Simulation summary

crystal & case & functional & remark & result \\
\hline
WO$_2$(OH)$_2$(H$_2$O)$_2$ + C$_6$H$_6$O$_3$ = WO$_2$(C$_6$H$_5$O$_3$)(OH)(H$_2$O) + 2 H$_2$O (aqueous) & ligand, in any protonation state: maltolate & ωB97M-V/SMD//B3LYP-D4 with no outer waters & not checked against measurements, and ωB97M-V/SMD's mean absolute error on binding constants is 8.1 log units & logarithm of the equilibrium constant (log_10 K) at 25 °C 7.4; Δ$_r$G⦵(25 °C) -42.3 kJ/mol \\
complexation equilibrium [Ge(OH)$_4$] + H⁺ + Cl⁻ ⇌ [GeCl(OH)$_3$] + H$_2$O in aqueous medium & - & ωB97M-V/SMD//B3LYP-D4 with 12 explicit outer waters plus a DLPNO-CCSD(T) correction found without them & not checked against measurements, and ωB97M-V/SMD's mean absolute error on binding constants is 1.8 log units & logarithm of the equilibrium constant (log_10 K) at 25 °C -1.7 \\